When Rh on Y's site in cubic Y2O3 (space group Ia-3) (on the 8a site with 6 O neighbours at a mean 2.28 Å) is calculated with DD-RSH-CAM (remark: this charge state isn't settled), the nearest-neighbour distance d<sub>NN</sub> of Rh (neighbour: O), charge -3 is 2.05 Å, the Rh displacement from the ideal lattice site, charge state -3 is 1.24 Å, the nearest-neighbour distance d<sub>NN</sub> of Rh (neighbour: O), charge -4 is 2.07 Å and the Rh displacement from the ideal lattice site, charge state -4 is 1.39 Å.